Calculations on monoclinic CoTeBr (P21/m) with r2SCAN+rVV10 yield a Br-site bond length averaged over the 3 nearest neighbours of 2.512 Å.